Crystal; Symmetry; System; Theory; Density of electronic states g(E) within roughly 0.2 eV on either side of the Fermi level [states/eV per atom]
PdNiGeSi; Pmn2₁; (100)-oriented surface, film thickness 6.9 Å; BLYP; 0.430